ordered Sn₀.₁₂₅Si₀.₈₇₅ [P-43m] by DFT-PBEsol -> V/N 21.6 Å3/atom